Calculated properties

When NiZn2 (No. 35) is calculated with DFT-r2SCAN, the net spin moment is 0.00 μB per atom.
We ran DFT-r2SCAN on Ti2BN (No. 186) and found that its net spin moment is 0.00 μB per atom.
We ran DFT-r2SCAN on CaNi4Sb2 (No. 140) and found that its net spin moment is 0.00 μB per atom.
When AgCuSiS3 (No. 9) is calculated with DFT-HSE06, the net spin moment is 0.00 μB per atom.
We ran r2SCAN+rVV10 on La3AgSb2Te2 (I212121) and found that its net spin moment is 0.00 μB per atom.
We ran DFT-r2SCAN on CsSc2ZrTe2 (P4/mmm) and found that its net spin moment is 0.00 μB per atom.
When AlV4SiO8 (No. 216) is calculated with DFT-r2SCAN, the net spin moment is 0.00 μB per atom.
We ran DFT-r2SCAN on Pr5Th3N8 (No. 166) (remark: 4f moments left out) and found that its net spin moment is 0.00 μB per atom.